Compound; Symmetry; System; Functional; Remark; Result
H-covered Si(001)-2×1 with unrebonded SB steps; -; "reaction Ge2H6(g) + H* → GeH3* + GeH4(g) (exchange with a surface group; the molecule's Ge atom gives one of its own H atoms to the leaving group, and takes the surface's) at a surface Si atom at a step's edge, 4.73 nm² cell"; ωB97M-V//r2SCAN+rVV10; not checked against measurements; "Ea (relative to the adsorbed state) 1.68 eV; energy of the transition state above the separated reactants 1.24 eV; barrier for the back reaction of the adsorbed products 1.55 eV; max(Ej − Ei) over all states i and later states j of the reaction path, including the desorbed state 1.68 eV"
amorphous InGaZnO4; -; "O atom (bonded to 2 Ga and 1 Zn; 3.92 Å from the defect) at interstitial H (charge -1; as a hydroxyl; nearest metals Zn at 2.4 Å, Ga at 2.5 Å, Ga at 2.7 Å, Zn at 2.9 Å and Zn at 2.9 Å)"; r²SCAN; "such values missed their lab check; a learned potential made the glass; it may ionize in a larger cell; metals trap two of the electrons, and in HSE06 such forms are almost never as stable as charge +1"; "¹⁷O C_Q 4.49 MHz; electric-field-gradient (EFG) asymmetry η 0.65"
trigonal SiO2(0001); No. 152; α-quartz structure, 16.2 Å slab, cut between atomic planes 0.54 Å apart, with O outermost on both sides, reconstructed in a cell of 4.91 × 8.51 Å, for the O atom 2.30 Å below the outermost atom; r²SCAN; "may depend on the slab's thickness; the slab may have begun to change phase, so it may depend on the thickness"; "QTAIM atomic charge -1.64 e; closest O-Si contact 1.629 Å"
isolated neutral Sc–Mn diatomic system; -; lowest-energy electronic state found; scalar-relativistic r2SCAN; -; "E_HOMO at R = 0.5 Å -3.20 eV; E_HOMO at R = 0.6 Å -3.83 eV; E_HOMO at R = 0.7 Å -3.41 eV; E_HOMO at R = 0.8 Å -3.99 eV; E_HOMO at R = 0.9 Å -5.89 eV; E_HOMO at R = 1 Å -4.19 eV"
amorphous In-Ga-Zn oxide (In:Ga:Zn = 3:1:1); -; "In atom (bonded to 5 O; 3.88 Å from the defect) at an O vacancy (charge +2; the missing O was bonded to 2 In and 1 Ga; nearest metals Ga at 1.9 Å, In at 2.2 Å, In at 2.2 Å, In at 3.4 Å and In at 3.8 Å)"; HSE06 on r2SCAN geometries; "such values missed their lab check, which had only other elements; a learned potential made the glass; includes a lasting rearrangement of the glass"; ¹¹⁵In quadrupolar coupling constant C_Q 240 MHz
an isolated pair of neutral Kr and Ta atoms; -; lowest electronic state found, classical scattering by the repulsive part of the potential, Kr striking Ta at rest, by laboratory energy; scalar-relativistic r2SCAN; not checked against measurements; "nuclear stopping cross section per target atom at a projectile energy of 146 eV 323 eV Å²; nuclear stopping cross section per target atom at a projectile energy of 439 eV 608 eV Å²; nuclear stopping cross section per target atom at a projectile energy of 1463 eV 1130 eV Å²; nuclear stopping cross section per target atom at a projectile energy of 4389 eV 1880 eV Å²"
SnO2:Ge (P42/mnm, 4.17% of the Sn sublattice, [Ge] = 1.1×10²¹ cm⁻³); -; neutral dopants arranged periodically, fixed undoped r2SCAN cell, without spin-orbit interaction; LAK on r2SCAN geometries; not checked against measurements; "zone-folding-corrected conduction-band group velocity relative to the undoped band's, at the Fermi level that one electron per dopant would give 1; Bloch character of the unfolded conduction band at the filling level for one electron per dopant atom 99 %; Ge-derived fraction of the conduction band (CB) at the nominal Fermi level for one electron per impurity 2.6 %; percentage contribution of the replaced atom to the undoped conduction band, at the level it would fill to if each dopant gave one electron 2.3 %"
gaseous Ta(NtBu)(NEt2); -; name: (tert-butylimido)(diethylamido)tantalum; ωB97M-V//ωB97X-D3(BJ); -; ground-state 2S + 1 value 1